DFT results

| crystal | space group | theory | result |
|---|---|---|---|
| graftonite-type Mn3(PO4)2 | P21/c | r2SCAN+U | minimum P–O interatomic distance 1.53 Å; minimum Mn–O interatomic distance 2.00 Å |
| CrTiN₂ | R3̄m | r2SCAN meta-GGA | minimum Cr–N interatomic distance 2.08 Å; minimum Ti–N interatomic distance 2.11 Å |
| YScNiCu | Amm2 | r2SCAN meta-GGA | minimum Ni–Cu interatomic distance 2.56 Å; minimum Sc–Cu interatomic distance 2.69 Å; minimum Y–Ni interatomic distance 2.76 Å |
| Ru₂AuGa₃ | P4/mmm | r2SCAN meta-GGA | minimum Ru–Ga interatomic distance 2.54 Å; minimum Au–Ga interatomic distance 2.78 Å |
| Fe₄Pd₁₅Sb | P4/mmm | r2SCAN meta-GGA | minimum Fe–Pd interatomic distance 2.72 Å; first-neighbor distance r(Pd–Pd) 2.72 Å; minimum Pd–Sb interatomic distance 2.76 Å |
| RhPt₄B₃ | Cc | r2SCAN meta-GGA | minimum Rh–B interatomic distance 2.06 Å; minimum Pt–B interatomic distance 2.11 Å |
| MgMnRh₁₄ | P4/mmm | r2SCAN meta-GGA | first-neighbor distance r(Rh–Rh) 2.67 Å; minimum Mg–Rh interatomic distance 2.69 Å; minimum Mn–Rh interatomic distance 2.69 Å |
| Ca₃YbSb₃ | Cc | r2SCAN+rVV10 | minimum Yb–Sb interatomic distance 3.11 Å; minimum Ca–Sb interatomic distance 3.13 Å |
| CaCu3O(PO4)3 | P21/m | r2SCAN meta-GGA | minimum P–O interatomic distance 1.49 Å; minimum Cu–O interatomic distance 1.79 Å; minimum Ca–O interatomic distance 2.22 Å |
| UPdGa₅ | P4/mmm | r2SCAN meta-GGA | minimum Pd–Ga interatomic distance 2.57 Å; first-neighbor distance r(Ga–Ga) 2.79 Å; minimum U–Ga interatomic distance 2.98 Å |
| La₆AgAu₃ | P2₁/m | r2SCAN meta-GGA | minimum La–Au interatomic distance 2.93 Å; minimum La–Ag interatomic distance 3.11 Å |
| LiAgNpCl6 | P-31c | r2SCAN+U | minimum Li–Cl interatomic distance 2.58 Å; minimum Np–Cl interatomic distance 2.62 Å; minimum Ag–Cl interatomic distance 2.76 Å |
| YAgAl₃ | I4mm | r2SCAN meta-GGA | minimum Ag–Al interatomic distance 2.47 Å; minimum Y–Al interatomic distance 3.12 Å |
| Sr₃Ga₁₀GeO₂₀ | C2/m | r2SCAN meta-GGA | minimum Ga–O interatomic distance 1.81 Å; minimum Ge–O interatomic distance 1.87 Å; minimum Sr–O interatomic distance 2.49 Å |
| BaSr₂Ca₄ | P3m1 | r2SCAN meta-GGA | first-neighbor distance r(Ca–Ca) 3.97 Å; minimum Sr–Ca interatomic distance 4.11 Å; first-neighbor distance r(Ba–Ba) 4.14 Å |
| Y₂NiAg | P2₁/m | r2SCAN meta-GGA | minimum Ni–Ag interatomic distance 2.79 Å; minimum Y–Ni interatomic distance 2.91 Å |